Simulation summary

Formula, Symmetry, Functional, Mean atomic volume of the structure optimised with a machine-learned potential and not with DFT [Å3/atom], "E_f (MLIP energy and geometry, not DFT-relaxed) [eV atom⁻¹]", "ΔE_MLIP vs. competing phases (MLIP-relaxed, not DFT-relaxed) [meV per atom]"
TiNiPd6Te, I4/mmm, "a learned potential, on a structure that the potential relaxed and DFT didn't", 15.23, -0.422, 29
BaMgO2, I-42d, "a learned potential, on a structure that the potential relaxed and DFT didn't", 15.96, -2.836, 163
LaAu, I4_1md, "a learned potential, on a structure that the potential relaxed and DFT didn't", 29.00, -0.590, 185
SrBC2, P2_1/c, "a learned potential, on a structure that the potential relaxed and DFT didn't", 13.58, -0.285, 28
LaY2PdAl3Si2, Amm2, "a learned potential, on a structure that the potential relaxed and DFT didn't", 20.00, -0.814, 18
SrPt4Al2, P42/mnm, "a learned potential, on a structure that the potential relaxed and DFT didn't", 17.19, -0.855, 109
TiMoO4F2, P21/m, "a learned potential, on a structure that the potential relaxed and DFT didn't", 12.09, -2.659, 36
CoPd5SnS2, I-4m2, "a learned potential, on a structure that the potential relaxed and DFT didn't", 15.56, -0.398, 90
Zr2Co2NiCuAl2, P-4m2, "a learned potential, on a structure that the potential relaxed and DFT didn't", 14.20, -0.488, 23
CaRhGe2, Cmcm, "a learned potential, on a structure that the potential relaxed and DFT didn't", 18.24, -0.633, 67
Hf2TlB3, R-3m, "a learned potential, on a structure that the potential relaxed and DFT didn't", 13.03, -0.774, 45
AuTaN2, R-3m, "a learned potential, on a structure that the potential relaxed and DFT didn't", 13.17, -0.409, 306
Ba2YSc2AlO8, Pmc21, "a learned potential, on a structure that the potential relaxed and DFT didn't", 13.79, -3.594, 72
FeSbTe, P2_1/c, "a learned potential, on a structure that the potential relaxed and DFT didn't", 20.23, -0.164, -19
Hf6MnCo9Si2, P-3m1, "a learned potential, on a structure that the potential relaxed and DFT didn't", 13.66, -0.521, 6
AlB3C3, Pnma, "a learned potential, on a structure that the potential relaxed and DFT didn't", 9.24, -0.037, 112